Calculated properties

Ti2CoIr3 (space group Pmn2_1, No. 31) by DFT-LDA (remark: doubtful: it includes the strain energy of another functional's geometry) → energy of mixing from TiIr2 and TiCo2 in the Pnma structure -0.019 meV/atom